Compound & Symmetry & Functional & Remark & Result \\
\hline
Br4 Cl2 Cs2 Pu1 & #12 & r2SCAN+U & - & modulus of the Pu atomic spin moment with SO coupling 3.72 μ_B \\
Ba2 Br1 Gd1 O3 & #129 & r2SCAN shifted to the HSE06 gap & - & n(E ⊥ c) at 589 nm 1.93; refractive index along the c axis at 589 nm 1.97 \\
La5 Sn3 & #140 & DFT-r2SCAN & - & occupation n_5p per Sn atom 2.9; centre of gravity of the occupied Sn 5p states with respect to the Fermi energy -1.72 eV \\
C1 Hf1 N3 Ti3 & #221 & DFT-r2SCAN & metallic, and in good metals electrons carry most of the heat & κ$_e$ (Wiedemann–Franz, 300 K) 42 W/(m K); K/G 1.41; compressional wave velocity 8.49 km s⁻¹; sound velocity v$_T$ (shear mode) 5.12 km s⁻¹; Debye-averaged speed of sound 5.66 km s⁻¹; Debye temp. 776 K; theoretical minimum κ$_L$ 2.2 W/(m K) \\